Computed values

P substituting for Si at the (103)[010] symmetric tilt grain boundary in C11b MoSi2, one solute atom per 0.99 nm²; r2SCAN meta-GGA (remark: not checked against measurements); minimum segregation energy over all sites, relative to a substitutional site in bulk MoSi2 (negative if bound): -0.04 eV